| Crystal | Space group | System | Functional | Density of states within about 0.2 eV of the Fermi level [states/eV per atom] | Energy relative to the unstrained cell [meV/atom] | Mean in-plane stress, positive in tension [GPa] |
|---|---|---|---|---|---|---|
| Cu<sub>3</sub>AsSe<sub>4</sub> | I-42m | (001)-plane biaxial strain: +1% | DFT-r2SCAN | 0.263 | 0.920 | 0.720 |